* TiH2Te2 in C2/m, #12: r²SCAN+rVV10 interband ε2 (3 eV) 5.3, interband ε2 (5 eV) 3.7